First-principles data

SiO2 on Si(001), Si dangling bond (backed by three Si, a model of the Pb1 centre) near the interface, 0.6 Å into the Si from interface 2, total charge 0, reaction: Si-H + H′2 → Si-H′ + HH′
functional: RPBE + transition-state theory with a kT/h prefactor
remark: one path at one site in one model; the same calculation in HSE06 missed its lab check
log10 of the zero-point-corrected forward rate per second (at 125 °C): -16.9
log10 of the zero-point-corrected forward rate per second (at 400 °C): -4.5
log10 of the zero-point-corrected reverse rate per second (at 125 °C): -19.6
log10 of the zero-point-corrected reverse rate per second (at 400 °C): -6.1

vacant O site near the boundary between non-crystalline Al2O3 and non-crystalline InGaZn4O7, 2.6 Å into the amorphous InGaZn4O7 from interface 2, total charge 0, reaction: the O vacancy + H2 → 2 H on its cations
functional: HISS + transition-state theory with a kT/h prefactor
remark: one path at one site in one model; the start differs between HSE06 and r2SCAN; not checked against measurements
log10 of the zero-point-corrected forward rate per second (at 125 °C): -2.6
log10 of the zero-point-corrected forward rate per second (at 400 °C): 4.0

near-interface C dangling bond with three Si neighbours in SiO2 on the polar 4H-SiC surfaces, 0.8 Å into the 4H-SiC from interface 2, the C face, (000-1), of 4H-SiC against SiO2, total charge 0, reaction: C-H → bare C + H in a nearby bond
functional: HSE06 + transition-state theory with a kT/h prefactor
remark: one path at one site in one model; this method missed its lab check
log10 of the zero-point-corrected forward rate per second (at 125 °C): -30.9
log10 of the zero-point-corrected forward rate per second (at 400 °C): -12.8
log10 of the zero-point-corrected reverse rate per second (at 125 °C): 10.5
log10 of the zero-point-corrected reverse rate per second (at 400 °C): 11.7

near-interface Ge dangling-bond defect backed by one Ge and two Si at SiO2 on relaxed Si0.75Ge0.25(001), 0.9 Å into the Si0.75Ge0.25 from interface 1, total charge 0, reaction: Ge• + H2 → Ge-H + H
functional: r2SCAN+rVV10 + transition-state theory with a kT/h prefactor
remark: one path at one site in one model; the released atom ends up bonded, not free; an end point may not be fully relaxed; the same calculation in HSE06 missed its lab check
log10 of the zero-point-corrected forward rate per second (at 125 °C): -1.8
log10 of the zero-point-corrected forward rate per second (at 400 °C): 4.4
log10 of the zero-point-corrected reverse rate per second (at 125 °C): 7.8
log10 of the zero-point-corrected reverse rate per second (at 400 °C): 10.1

normal Zn-O bond near the interface of a-HfO2 on a-InGaZn4O7, 0.2 Å into the amorphous HfO2 from interface 1, total charge 0, reaction: among the atoms of Zn-O + H2O, a step that breaks O-Hf and O-H and forms Ga-O, Zn-O, Zn-O, O-Hf and O-H
functional: HSE06 + transition-state theory with a kT/h prefactor
remark: one path at one site in one model; a more direct path may be much lower; an end point may not be fully relaxed; not checked against measurements
log10 of the zero-point-corrected forward rate per second (at 125 °C): 4.4
log10 of the zero-point-corrected forward rate per second (at 400 °C): 8.1

an O vacancy near the interface of La-doped HfO2/SiO2 on Si(001), 0.3 Å into the amorphous SiO2 from interface 3, the second interface of SiO2 with HfO2, total charge +1, reaction: H in the O vacancy → the vacancy + H on a nearby anion
functional: r2SCAN + transition-state theory with a kT/h prefactor
remark: one path at one site in one model; not checked against measurements
log10 of the zero-point-corrected forward rate per second (at 125 °C): -16.2
log10 of the zero-point-corrected forward rate per second (at 400 °C): -4.1

•N≡Ga3 center near the Si3N4 interface with polar GaN surfaces, 0.9 Å into the GaN from interface 2, the N face, (000-1), of GaN against Si3N4, total charge 0, reaction: N• + H2 → N-H + H
functional: LC-ωPBE + transition-state theory with a kT/h prefactor
remark: one path at one site in one model; the released atom ends up bonded, not free; an end point may not be fully relaxed; more than one step, with one saddle converged; not checked against measurements
log10 of the zero-point-corrected forward rate per second (at 125 °C): 9.0
log10 of the zero-point-corrected forward rate per second (at 400 °C): 10.9

a regular O atom near the interface of amorphous SiO2 on amorphous InGaZnO4, 4.3 Å into the amorphous InGaZnO4 from interface 2, total charge +1, reaction: O-H → H on another O, sought towards the channel's middle
functional: HISS + transition-state theory with a kT/h prefactor
remark: one path at one site in one model; not checked against measurements
log10 of the zero-point-corrected forward rate per second (at 125 °C): 9.3
log10 of the zero-point-corrected forward rate per second (at 400 °C): 11.0

dangling bond on an As atom bonded to one Al, one Ga and one In, near the interface of Al2O3 with As-terminated In0.5Ga0.5As(001), 1.1 Å into the In0.5Ga0.5As from interface 1, the upper As-terminated (001) face of In0.5Ga0.5As against Al2O3, total charge 0, reaction: As-H → bare As + H in a nearby bond
functional: HSE06 + transition-state theory with a kT/h prefactor
remark: one path at one site in one model; the bonds that change differ from those named; not checked against measurements
log10 of the zero-point-corrected forward rate per second (at 125 °C): -2.3
log10 of the zero-point-corrected forward rate per second (at 400 °C): 4.1
log10 of the zero-point-corrected reverse rate per second (at 125 °C): 8.0
log10 of the zero-point-corrected reverse rate per second (at 400 °C): 10.3

regular Ge-Ge bond near the nitrided GeO2/Ge(001) interface, 1.1 Å into the Ge from interface 2, total charge 0, reaction: among the atoms of Ge-Ge + H2O, a step that breaks Ge-Ge and O-H and forms Ge-H and Ge-H
functional: r2SCAN+rVV10 + transition-state theory with a kT/h prefactor
remark: one path at one site in one model; a more direct path may be much lower; not checked against measurements
log10 of the zero-point-corrected forward rate per second (at 125 °C): -11.0
log10 of the zero-point-corrected forward rate per second (at 400 °C): -1.0
log10 of the zero-point-corrected reverse rate per second (at 125 °C): -1.0
log10 of the zero-point-corrected reverse rate per second (at 400 °C): 4.9

vacant O site near the boundary between non-crystalline HfO2 and non-crystalline InGaZnO4, 2.0 Å into the amorphous InGaZnO4 from interface 2, total charge 0, reaction: the O vacancy + H2 → 2 H on its cations
functional: r2SCAN+rVV10 + transition-state theory with a kT/h prefactor
remark: one path at one site in one model; not checked against measurements
log10 of the zero-point-corrected forward rate per second (at 125 °C): 4.1
log10 of the zero-point-corrected forward rate per second (at 400 °C): 7.9
log10 of the zero-point-corrected reverse rate per second (at 125 °C): -0.3
log10 of the zero-point-corrected reverse rate per second (at 400 °C): 5.3

regular Ga-O bond near the interface of amorphous SiO2 on β-Ga2O3(010), 1.5 Å into the β-Ga2O3 from interface 1, total charge 0, reaction: Ga-O + H2 → Ga-H + H-O
functional: HSE06 + transition-state theory with a kT/h prefactor
remark: one path at one site in one model; not checked against measurements
log10 of the zero-point-corrected forward rate per second (at 125 °C): -2.9
log10 of the zero-point-corrected forward rate per second (at 400 °C): 3.8
log10 of the zero-point-corrected reverse rate per second (at 125 °C): 4.2
log10 of the zero-point-corrected reverse rate per second (at 400 °C): 8.0